DFT results

r2SCAN gives scandium gallium aluminum nitride (Sc3GaAl2N6) (Cm) a unit-cell parameter a of 11.39 Å, a cell parameter along the b axis of 3.357 Å, a lattice constant c of 7.697 Å and a cell angle beta (conventional cell) of 96.48 °.
r2SCAN gives the (11-20) surface plane of ordered Mg0.5Cd0.5Te (R3m) (film 6.9 angstroms in thickness) a VBM depth below vacuum of 5.7 eV.
HSE06 predicts that ruthenium palladium antimonide (RuPdSb) (F-43m) has a cell volume per atom of 18 Å³/atom.
MS-B86bl predicts that magnesium platinum phosphide (Mg2Pt5P2) (P4/mmm) has a cell volume per atom of 15 Å³/atom.
r2SCAN gives Sc4SiS3 (I4/mmm) a near-Fermi-level density of states (DOS, window half-width ≈ 0.4 eV) of 0.364 states/eV per atom.
r2SCAN gives the (100) surface plane of intermetallic Mn2Hg5 (P4/mbm) (film 4.9 angstroms in thickness) a near-Fermi-level density of states (DOS, window half-width ≈ 0.2 eV) of 0.452 states/eV per atom and a highest spin moment of any atom of 4.356 Bohr magnetons.
PET-MAD-S 1.6 (machine-learned potential) gives the (110) surface of HfPdCu (I4mm) (7.1 Å film) a specific surface energy of 1.7 J m⁻².
rev-vdW-DF2 predicts that the Bi_Nb defect (6-fold site) in NbSeO5 (P1) (substitution level 1/4) (remark: doubtful: it includes the strain energy of another functional's geometry) has a substitutional energy of 6.6 eV.
PBEsol predicts that the (10-10) surface plane of ZrPo (P63/mmc) (film 13.0 angstroms in thickness) has a near-Fermi-level density of states (DOS, window half-width ≈ 0.2 eV) of 0.553 states/eV per atom.
LDA gives a two-dimensional (2D) nanosheet of tin tungsten molybdenum sulfide (Sn2WMo2S10) (Cm) (2 ML) a VBM depth below vacuum of 5.9 eV.
HSE06 predicts that the (110) surface plane of zinc-blende ZnPo (film 15.5 angstroms in thickness) has an average nearest-neighbor distance of 2.720 Å, an extent of the slab's atomic coordinates along the surface normal of 13.89 Å and a minimum distance between any two atoms of 2.690 Å.
HSE12s predicts that the neutral Se_S defect in FeSeS (P213) (24-atom simulation cell) has a calculated largest energy gap near the Fermi level of 2.216 eV and a calculated energy of the lowest unoccupied state relative to the highest occupied state of 2.216 eV.
r2SCAN+D3(BJ)-ATM predicts that Pd substituting for Si in hexagonal WSi2 (P6222) (1 in 18) has a substitutional energy of 0.5 eV.
r2SCAN gives the neutral Va_Si defect (next to 2 Hf, 2 Si and 4 Ti) in hafnium titanium vanadium silicide (HfTi2VSi8) (P1) (36-atom simulation cell) an average outward movement of the atoms coordinating the defect site of -0.060 Å and a maximum displacement of a host atom from its unrelaxed position of 0.479 Å.
LDA predicts that the Zn_Li defect in cesium lithium mercury selenide (CsLiHgSe2) (I-4m2) (substitution level 1/5) (remark: doubtful: it includes the strain energy of another functional's geometry) has a substitutional energy of 2.2 eV.
PBEsol predicts that the Au_Cu defect in francium copper fluoride (FrCuF3) (I4/mcm) (substitution level 1/6) has a substitutional energy of 1.6 eV.